Calculated properties

| Compound | Symmetry | System | Method | Remark | Result |
|---|---|---|---|---|---|
| AlH(CH3)F* on Al/Ir-terminated IrAl(110) | - | - | RPBE//rev-vdW-DF2 | the same calculation in rev-vdW-DF2 missed its lab check; a bond is so stretched that an adsorbate may be little more than its pieces | E_ad (negative = bound) -2.51 eV; formation energy relative to Al(s), CH4(g), HF(g) and H2(g) -2.71 eV |
| amorphous indium gallium zinc oxide with an atomic ratio of In:Ga:Zn = 5:1:6 | - | O atom (bonded to 2 In and 2 Zn; 2.90 Å from the defect) at an O vacancy holding two H (charge 0; as two H on metals; the missing O was bonded to 2 In and 1 Ga; nearest metals Ga at 1.8 Å, In at 2.1 Å, Zn at 3.0 Å, In at 3.2 Å and Zn at 3.4 Å) | r²SCAN | such values missed their lab check; a learned potential made the glass; includes a lasting rearrangement of the glass | ¹⁷O QCC (C_Q) 2.21 MHz; η (EFG) 0.68 |
| CoSi2 (cobalt disilicide) | Fm-3m | off-center substitutional Ta at the Co site | LAK + defect scattering theory | not checked against measurements | specific residual resistivity (dilute limit) 19.0 μΩ cm per at.% |
| non-crystalline Ga2O3 | - | Ga atom (bonded to 5 O; 2.99 Å from the defect) at interstitial H (charge +1; as a hydroxyl; nearest metals Ga at 2.2 Å, Ga at 2.3 Å, Ga at 2.6 Å, Ga at 2.9 Å and Ga at 2.9 Å) | LAK on r2SCAN geometries | such values missed their lab check; a learned potential made the glass; includes a lasting rearrangement of the glass | ⁷¹Ga quadrupole coupling C_Q (eQV_zz/h) -20.8 MHz |
| amorphous Al2O3 with 7.2 OH/nm² | - | reaction O-H* + SiMe2(nOct)(NMe2) → O-SiMe2(nOct)* + HNMe2 (SiMe2(nOct)(NMe2) = (dimethylamino)dimethyl(octyl)silane), lateral cell area: 2.22 nm² | HSE06-D3(BJ)//r2SCAN+rVV10 | r2SCAN+rVV10 missed its lab check on barriers; a lower path may exist; one patch of a glass that a learned potential made; the slab has a lower form | ΔE‡ relative to the separated reactants -0.62 eV |
| W adatom on free-standing graphene with a tetravacancy (one C and its three nearest neighbours removed) | - | - | rev-vdW-DF2 on r2SCAN+rVV10 geometries | the same calculation in r2SCAN+rVV10 missed its lab check | −ΔE_ads at the most stable site, relative to the free atom 6.54 eV; most favorable site energy, adatom on the perfect sheet as reference -5.86 eV |
| zinc-blende gallium monophosphide | - | point defect P_Ga, net charge 0 e | r²SCAN | such values missed their lab check, which had only other elements | initial-state chemical shift of the Ga 2p binding energy with respect to the defect-free host, averaged over 3 atoms located 4.3 Å from the center of the defect -0.29 eV |
| reaction Ru(CH2CHCHCH2)(PhEt)* + O* → Ru(cyclo[C(CH2CH2)CHCHCHCHCH])(CH2CHCHCH2)* + OH* on Ru(10-15) | - | PhEt: ethylbenzene | rev-vdW-DF2 | this method puts whole depositions too far uphill; a bond is so stretched that an adsorbate may be little more than its pieces | reaction energy relative to isolated adsorbed species, without coadsorbate interactions -0.99 eV |
| F-terminated wurtzite ZnO(10-10) with 11.9 F/nm² | - | ligand transfer F* + TiCl4 → Cl* + TiFCl3, which hands Cl to a top Zn atom (originally bonded to 4 F and 1 O), lateral cell area of 1.34 nm² | r2SCAN+rVV10 | the surface is metastable, as it has a lower form | length of the Cl–Zn bond formed in the reaction, in the product geometry 2.26 angstrom |
| wurtzite gallium mononitride | - | point defect S_N, net charge +1 e | HSE | - | smallest eigenvalue of the on-site force-constant matrix of S 16.5 eV/Å²; on-site IFC of S (intermediate axis) 16.5 eV/Å²; largest eigenvalue of the on-site force-constant matrix of S 16.7 eV/Å² |
| β-trisilicon tetranitride | - | point defect Si_N, charge +2, spin 1/2, on the N site with 3 Si at a mean 1.73 Å, about C1 symmetry, nucleus: Si with 4 N at 1.71 to 1.87 Å, 2.91 Å from the atom with the most spin | r2SCAN on HSE06 geometries | the isotropic part lacks core polarization | isotropic hyperfine constant a(²⁹Si) -11.2 MHz; ²⁹Si dipolar hyperfine coupling T (A∥ = a_iso + 2T) -1.01 MHz |
| amorphous Ga-Zn oxide (Ga:Zn = 2:1) | - | Ga atom (bonded to 4 O at 1.83 to 1.95 Å), defect-free, quenched sample 1 | LAK on r2SCAN geometries | such values missed their lab check; a learned potential made the glass; the sign means little, as η is near 1 | ⁷¹Ga quadrupole coupling C_Q (eQV_zz/h) 20.3 MHz |